First-principles data

| Formula | System | Theory | ⟨d$_{NN}$⟩ [Å] | Height difference between the highest and lowest nuclei in the film [Å] | Shortest interatomic distance [Å] |
|---|---|---|---|---|---|
| CuPt-type In$_{0.5}$Al$_{0.5}$P(11-20) | 4.0 Å film | DFT (PBE) | 2.365 | 2.656 | 2.307 |